AlGa3Sn4S4 in Pm by r2SCAN+rVV10 (remark: doubtful: the cell's symmetry or starting geometry may have kept it from a lower structure) => DOS within ~0.4 eV of E_F 0.279 states/eV per atom